PBEsol on HSE06 geometries gives a zirconium monovacancy (VZr) in monoclinic zirconia (charge -1, spin 1/2, about C1 symmetry, nucleus: Zr with 7 O at 1.92 to 2.75 Å, 2.75 Å from the atom with the most spin) (remark: the state is in doubt; the isotropic part lacks core polarization) an axial hyperfine parameter b of ⁹¹Zr (defined by A∥ = a + 2b) of 0.12 MHz.